Task: estimate the HSEsol result for Al3Pt in Pm-3m.
Answer: volume per atom 15 Å^3/atom

Task: estimate the r2SCAN meta-GGA result for NbTiMo2 in Imm2 (on the lattice of NbWMo2).
Answer: average distance from each atom to its closest neighbor 2.703 Å and ⟨d⟩ from the Ti site to its 8 NNs 2.795 Å

Task: estimate the HSE06 hybrid DFT result for BaCoSiO6 in P312 (on the lattice of BaIrSiO6).
Answer: computed energy gap 1.1 eV

Q: What does TM give for CaMgSeS in Amm2?
A: The ΔEf is -1.7 eV/atom.

Task: estimate the optB88-vdW result for Ca2GeSiN4 in I-4.
Answer: computed lowest direct bandgap 3.565 eV

Task: estimate the QSGW result for layered lithium niobite.
Answer: computed energy gap 2.8 eV

Task: estimate the DFT (PBEsol) result for Mo2InC in R3m.
Answer: room-temperature resistivity 23 μΩ cm

Task: estimate the DFT-LDA result for RuCoGa2 in P4/mmm (on the lattice of RuPtGa2).
Answer: computed energy gap 0.0 eV

Q: What does DFT-LDA give for lanthanum silver tin germanide (LaAg2SnGe) in I4mm?
A: The ΔEf is -0.5 eV/atom.

Task: estimate the DFT (PBEsol) result for Ga4BP5 in I-4m2 (remark: without LO-TO splitting).
Answer: maximum zone-center phonon frequency (no LO-TO splitting) 628 cm⁻¹

Task: estimate the DD-RSH-CAM+SOC result for lithium yttrium lutetium arsenide (Li6YLuAs4) in C2/m (+3% biaxial strain in the (100) plane, other dimensions held).
Answer: computed lowest direct bandgap 0.651 eV

Task: estimate the LAK result for Mo2CP in P63/mmc.
Answer: volume per atom 13 Å^3/atom